Compound, Space group, Theory, Onset of direct absorption at 1 per μm [eV], Calculated onset above band gap [eV], Onset of direct absorption at 10 per μm [eV], Direct absorption at 589 nm [per μm], Efficiency of an ideal solar cell 0.5 μm thick by direct absorption [%]
RbKMg2H6, P4/mmm, r2SCAN shifted to the HSE06 gap, 5.54, 2.16, 5.85, 0.00, 0.0